Computed values

LAK gives LuTaO4 (P2/c) (remark: doubtful: it includes the strain energy of another functional's geometry) a heat of formation of -3.69 eV/atom.
DFT-LDA predicts that Ta2O5 (Pbam) (remark: doubtful: it includes the strain energy of another functional's geometry) has a heat of formation of -3.08 eV/atom. In the lab, Ta2O5 (β, orthorhombic) shows a formation enthalpy of -2047.3 kJ/mol.
SCAN predicts that FeCoPtNi (Pmmm) (remark: doubtful: it includes the strain energy of another functional's geometry) has a heat of formation of -0.32 eV/atom.
RPBE+D3 gives CdHgZn2Se4 (P3m1) (P3m1 configuration, 30% heteroatomic pairs) (remark: doubtful: it includes the strain energy of another functional's geometry) a heat of formation of -0.48 eV/atom.